{"compound": "Sc5PS5", "space_group": "C2/m", "method": "r2SCAN", "ρλ figure of merit along the worst transport axis [×10⁻¹⁶ Ω m²]": 28.1}
{"compound": "La2NiGa7", "space_group": "P4mm", "method": "r2SCAN", "ρλ figure of merit along the worst transport axis [×10⁻¹⁶ Ω m²]": 68.1}
{"compound": "NbRh5", "space_group": "Cmmm", "method": "r2SCAN", "ρλ figure of merit along the worst transport axis [×10⁻¹⁶ Ω m²]": 12.1}
{"compound": "Ti3NbC", "space_group": "C2/m", "method": "r2SCAN", "ρλ figure of merit along the worst transport axis [×10⁻¹⁶ Ω m²]": 19.4}
{"compound": "CuPdIrS4", "space_group": "Imma", "method": "r2SCAN", "ρλ figure of merit along the worst transport axis [×10⁻¹⁶ Ω m²]": 180}
{"compound": "Ti8In2Sb", "space_group": "C2/m", "method": "r2SCAN", "ρλ figure of merit along the worst transport axis [×10⁻¹⁶ Ω m²]": 86.7}
{"compound": "Ni7ZnP2", "space_group": "I4/mmm", "method": "r2SCAN", "ρλ figure of merit along the worst transport axis [×10⁻¹⁶ Ω m²]": 13.8}
{"compound": "Hf2PdPt9", "space_group": "P4/mmm", "method": "r2SCAN", "ρλ figure of merit along the worst transport axis [×10⁻¹⁶ Ω m²]": 21.5}